hybrid DFT (HSE06) run on KGeNO (Pca21), (100) surface, 5.7 Å film finished: surface energy per unit area = 0.82 J/m²
optB88-vdW run on Ir5Rh4 (I4/mmm), (100) surface, 12.1 Å film (remark: doubtful: it includes the strain energy of another functional's geometry) finished: surface energy per unit area = 2.85 J/m²
DFT (LDA) run on (101̄0) CoNi₂Ga₆ surface (P3̄m1), 13.8 Å film (remark: doubtful: it includes the strain energy of another functional's geometry) finished: surface energy per unit area = 1.77 J/m²
SevenNet-0 (machine-learned potential) run on (001) KAsF₆ surface (C2/m), 8.4 Å film finished: surface energy per unit area = 0.00 J/m²
DFT (r2SCAN) run on (112̄0) Co₃NiCu₂ surface (P6̄m2), 7.4 Å film finished: surface energy per unit area = 2.25 J/m²
MACE-MPA-0+D3(BJ) (machine-learned potential) run on (100) MgGaNO surface (Pca2₁), 11.2 Å film finished: surface energy per unit area = 1.74 J/m²
HISS run on (110) RuNi₃Al₄ surface (P4/mmm), 10.4 Å film (remark: doubtful: it includes the strain energy of another functional's geometry) finished: surface energy per unit area = 2.05 J/m²
PET-MAD-S 1.6 (machine-learned potential) run on (111) RuIr₃ surface (Pm3̄m), 8.8 Å film finished: surface energy per unit area = 2.54 J/m²